Computed values

## gaseous Mo(CO)4(SMe2)⁺, cation of: tetracarbonyl(dimethyl sulfide)molybdenum
ωB97M-V//ωB97X-D3(BJ) results
ground-state spin multiplicity: 2

## pristine Mo(110), Cl atom (bonded to Al, and to 2 Mo of the surface) of intact adsorbed AlCl3, 0.89 nm⁻² coverage
RPBE ΔSCF on r2SCAN+rVV10 geometries results
remark: not checked against measurements; at best metastable, as a reacted form is lower
core-level Cl 2p3/2 binding-energy shift (relative to Cl bonded to Al in gaseous AlCl3, after adding the adsorbate-free surface's work function): -2.57 eV

## one Ru atom on free-standing graphene with a six-atom hole (one ring) whose 6 rim atoms each carry one F, where it lands
r2SCAN+rVV10 results
remark: this method missed its lab check
distance from the sheet's mid-plane: 1.87 Å

## 2H-WS2 in #194, point defect La(W)
HSE06 results
distance from the La atom to its nearest neighbour, S (charge 0): 2.67 Å
displacement of the La atom from the lattice site (charge 0): 0.01 Å
distance from the La atom to its nearest neighbour, S (charge -1): 2.67 Å
displacement of the La atom from the lattice site (charge -1): 0.01 Å
distance from the La atom to its nearest neighbour, S (charge -2): 2.67 Å
displacement of the La atom from the lattice site (charge -2): 0.02 Å

## am-Ga2O3, O atom (bonded to 3 Ga; 2.98 Å from the defect) at an O vacancy (charge 0; the missing O was bonded to 4 Ga; nearest metals Ga at 1.5 Å, Ga at 1.8 Å, Ga at 2.3 Å, Ga at 2.3 Å and Ga at 3.4 Å)
r²SCAN results
remark: such values missed their lab check; a learned potential made the glass
quadrupole coupling C_Q of ¹⁷O: 5.48 MHz
field-gradient asymmetry η: 0.20

## cubic Ir in #225, bound vacancy–nitrogen pair, equilibrated vacancies, P_N2 = 1 bar, provided no compound phase forms
r²SCAN results
remark: not checked against measurements
log10 of the solubility in N atoms per host atom (100 °C): -54.6
log10 of the solubility in N atoms per host atom (400 °C): -31.8
log10 of the solubility in N atoms per host atom (800 °C): -21.2

## isolated system of one neutral copper atom and one neutral antimony atom, lowest electronic state found, head-on collision, vs. center-of-mass energy
scalar-relativistic CCSD(T) results
remark: not checked against measurements
distance of closest approach (at 1 eV): 1.862 Å
distance of closest approach (at 3 eV): 1.761 Å
distance of closest approach (at 10 eV): 1.576 Å
distance of closest approach (at 30 eV): 1.357 Å
distance of closest approach (at 100 eV): 1.101 Å
distance of closest approach (at 300 eV): 0.872 Å

## aqueous-phase hydrolysis of the Ge-Si linkage by water in the GeHF2-SiH3 cluster representing SiGe, associative mechanism, in pure water, 3 extra water molecules treated explicitly
r2SCAN-D4/SMD//B3LYP-D4 results
remark: this method missed its lab check; ωB97M-V's barriers for Ge and SiGe are far above those from measured etch rates
Gibbs energy barrier at 25 °C (largest rise from the reactants or any minimum reached first): 150.5 kJ/mol
log10 of the Eyring rate per bond in s⁻¹ (25 °C, in pure water): -13.6

## the reaction Al(C2H5)2(Cp)* → Al(C2H5)(Cp)* + C2H5* on Al/Ir-terminated IrAl(110)
RPBE//rev-vdW-DF2 results
remark: this method puts whole depositions too far uphill
reaction energy (each species adsorbed separately): -0.49 eV

## gas-phase reaction MnCp(CO)2(PEt3) → MnCp(CO)2 + PEt3
ωB97M-V//PBE0-D3(BJ) results
remark: this method missed its lab check; unsure, as CCSD(T) disagrees; a ground state's spin is unsure
bond dissociation enthalpy at 298 K: 197.2 kJ/mol
Gibbs energy of reaction at 298 K and 1 bar: 129 kJ/mol
Gibbs energy of reaction at 500 K and 1 bar: 81 kJ/mol
Gibbs energy of reaction at 700 K and 1 bar: 34 kJ/mol

## isolated neutral S–S diatomic system, lowest-energy state found, with respect to the isolated atoms
scalar-relativistic LDA results
remark: not checked against measurements
interaction energy (0.15 Å apart): 9241.6 eV
interaction energy (0.2 Å apart): 5326.5 eV
interaction energy (0.25 Å apart): 3344.8 eV
interaction energy (0.3 Å apart): 2267.6 eV
interaction energy (0.35 Å apart): 1647.1 eV
interaction energy (0.4 Å apart): 1196.1 eV

## isolated system of one neutral bromine atom and one neutral krypton atom, different orbitals for different spins, lowest state found
scalar-relativistic r2SCAN results
expectation value of S² (0.3 Å apart): 0.75
expectation value of S² (0.35 Å apart): 0.75
expectation value of S² (0.4 Å apart): 3.76
expectation value of S² (0.45 Å apart): 0.75
expectation value of S² (0.5 Å apart): 0.75
expectation value of S² (0.6 Å apart): 3.76

## α-Al2O3 in #167, (C(O)–C(O)) defect complex, charge -1, C1 symmetry, local vibrational mode: the highest of 2
RPBE at r2SCAN's lattice results
remark: its lab check passed, but had no case like this
harmonic wavenumber: 981 cm-1

## graphite (0001), one impact of a neutral 5 eV Ar atom, 60° off-normal incidence, aimed along a line 1.62 Å from one top-layer C atom and 0.99 Å from another, substrate temperature 0 K, depths relative to the highest substrate atom, negative above it
r2SCAN molecular dynamics results
remark: the total energy wasn't well conserved; one trajectory, not a mean
kinetic energy of the slab (at 88.4 fs): 0.54 eV
kinetic energy of the slab (at 104 fs): 0.58 eV
kinetic energy of the slab (at 119.6 fs): 0.59 eV
kinetic energy of the slab (at 150.7 fs): 0.47 eV
kinetic energy of the slab (at 166.3 fs): 0.68 eV
kinetic energy of the slab (at 207.9 fs): 1.00 eV

## monoclinic B2 La5 N6 in #12, crystal structure from r²SCAN, cell edges b, c, a in order of increasing length
HSE06 + Boltzmann transport with a constant relaxation time results
remark: the same calculation in r2SCAN missed its lab check on Hall coefficients for a constant mean free path; so anisotropic that a polycrystal's value can lie far from the mean
ordinary weak-field Hall coefficient at 295 K (negative if electron-like) (averaged over directions): -22.1 ×10⁻¹⁰ m³/C

## the gas-phase dissociative electron attachment e⁻ + Mo(NtBu)2Me2 → Mo(NtBu)2Me⁻ + CH3
B2GP-PLYP-D3(BJ)//ωB97X-D3(BJ) results
remark: not checked against measurements; a ground state's spin is unsure
thermochemical threshold energy at 0 K: 2.03 eV